Calculated properties

According to HSE06 hybrid DFT, a Pb_Ta center in ferroelectric TaLiO3 [R3c] (remark: spin-orbit coupling matters here, and is left out; the host's gap is unsure; not checked against measurements) has a (3+/1-) transition level above the valence band of 1.24 eV, a (3+/1-) transition level below the conduction band of 4.19 eV, a (1-/3-) transition level above the valence band of 3.84 eV and a (1-/3-) transition level below the conduction band of 1.59 eV.
At the HSE06 on r2SCAN geometries level, an In atom (bonded to 7 O; to 6 O without the defect; 2.64 Å from the defect) at interstitial H (charge -1; as a hydroxyl; nearest metals Zn at 2.5 Å, In at 2.6 Å, Zn at 2.9 Å, In at 2.9 Å and Zn at 3.4 Å) in amorphous In-Ga-Zn oxide (In:Ga:Zn = 1:1:4) (remark: such values missed their lab check, which had only other elements; a learned potential made the glass; metals trap two of the electrons, and in HSE06 such forms are almost never as stable as charge +1; includes a lasting rearrangement of the glass) shows a ¹¹⁵In nuclear quadrupole coupling constant (C_Q) of 140 MHz.